Simulation summary

Compound; Space group; Case; Method; Remark; Result
intermetallic AuSn₂; Fm-3m; -; revPBE; -; "N(E) within ~0.2 eV of E_F 0.502 states/eV per atom; ⟨v_F⟩ 10.05 10⁵ m/s"
ordered Ta₀.₇₅Nb₀.₂₅S₂; Cm; neutral sulfur vacancy (site 4 of 4), 24-atom cell, from the pure elements; LDA; doubtful: it includes the strain energy of another functional's geometry; E_f 3.0 eV
GaAl2PAs2; Cm; neutral P-on-Ga antisite, 36-atom cell; r2SCAN; -; "mean radial displacement of the defect's first coordination shell (positive outward) 0.061 Å; maximum atomic displacement in the host lattice 0.131 Å"
GeSiO4; Cmmm; Ag substituting for Si, 1 in 4; mBJ; -; "calculated maximum gap around the Fermi energy 2.128 eV; calculated energy gap between occupied and unoccupied states 0.000 eV"